{"compound": "fluorinated hexagonal (wurtzite) ZnO(10-10) with a surface F density of 11.9 nm⁻²", "system": "O atom (bonded to Mo, and to Zn of the surface; one of 2 alike) of intact adsorbed MoO2Cl2, at a coverage of 0.75/nm²", "method": "PBEsol ΔSCF on r2SCAN+rVV10 geometries", "remark": "its lab check passed, but had no case like this; the surface is metastable, as it has a lower form; partly dissociated, with a bond stretched by over 18%; at best metastable, as a reacted form is lower; a bond of the surface opens", "core-level O 1s binding energy (from the vacuum level of the adsorbate-free surface, calibrated to one measured line) [eV]": 537.47, "core-level O 1s binding-energy shift (relative to the substrate's own line) [eV]": 0.28}
{"compound": "α-cristobalite SiO2(101) with 4.9 single silanols per nm²", "system": "reaction O-AlMe(OiPr)* + N2H4 → O-Al(OiPr)(NHNH2)* + CH4 (co-reactant's ligand exchange; following O-H* + AlMe2(OiPr) → O-AlMe(OiPr)* + CH4; the grafted Al is bonded to one O and one OH of the surface), 1.63 nm² cell", "method": "HSE06-D3(BJ)//r2SCAN+rVV10 with a CCSD(T) cluster correction", "remark": "r2SCAN+rVV10 missed its lab check on barriers", "activation barrier (from the adsorbed state) [eV]": 1.71, "transition-state energy (relative to the separated reactants) [eV]": 0.77, "reverse barrier (from the adsorbed products) [eV]": 1.64}
{"compound": "perovskite BaZrO3 with 1 La for Ba and 1 N for O in 8 formula units", "system": "lowest arrangement found, stress-free, space group P1, pseudocubic axes a ≤ b ≤ c", "method": "LDA", "remark": "the same calculation in r2SCAN+rVV10 missed its lab check; functionals disagree on whether it's polar; the cell is polar, so this may be a frozen ferroelectric's response", "soft-mode frequency along a [cm-1]": 25, "soft-mode frequency along b [cm-1]": 25, "soft-mode frequency along c [cm-1]": 207, "soft-mode share of the ionic permittivity along a": 0.38, "soft-mode share of the ionic permittivity along b": 0.42, "soft-mode share of the ionic permittivity along c": 0.19}
{"compound": "tetragonal magnesium fluoride", "system": "Ag interstitial", "method": "r2SCAN with HSE06 band edges", "remark": "a lower state may be missing; the guest may have taken a host atom's site; a further charge may be stable", "highest stable charge [e]": 2, "lowest stable charge [e]": -1}